Simulation summary

Compound; Case; Theory; Remark; Quadrupole coupling C_Q of ¹⁷O [MHz]
a-InGaZnO (In:Ga:Zn = 1:2:1); "O atom (bonded to 1 In, 1 Ga and 1 Zn; 3.05 Å from the defect) at an O vacancy (charge +2; the missing O was bonded to 1 In, 1 Ga and 1 Zn; nearest metals Zn at 2.4 Å, Ga at 2.8 Å, In at 2.9 Å, Ga at 3.1 Å and Ga at 3.2 Å)"; HSE06 on r2SCAN geometries; "such values missed their lab check; a learned potential made the glass"; 6.07